Computed values

| Compound | System | Theory | Remark | Maximum energy along the proposed reaction path, relative to the gas-phase reactant [eV] |
|---|---|---|---|---|
| dissociation of adsorbed O2 into 2 O adatoms on Ru(0001) with C2H5 preadsorbed at 5.9 nm⁻² | slab area 1.02 × 10⁻¹⁴ cm² per cell | rev-vdW-DF2 | this method missed its lab check on clean surfaces' barriers; any barrier to entering the layer is left out; no saddle was found on the path | -1.89 |
| the reaction Al(CH3)2Br* → Al(CH3)Br* + CH3* on W(110) | - | optB88-vdW//rev-vdW-DF2 | the same calculation in rev-vdW-DF2 missed its lab check; no saddle, as the path falls straight to the products; a reactant or product has no intact minimum | -2.38 |
| HBr(a) → Br(a) + H(a) on the Mo(110) surface predosed with nitrogen to a coverage of 8.0 atoms/nm² | slab area 1.12 × 10⁻¹⁴ cm² per cell | optB88-vdW//rev-vdW-DF2 | the same calculation in rev-vdW-DF2 missed its lab check on clean surfaces' barriers; the layer rearranges into a higher form than its reference, and a lower one may exist; the barrier may be far too high, as the top wasn't joined to the reactant; any barrier to entering the layer is left out; no saddle, as the path falls straight to the products | 0.22 |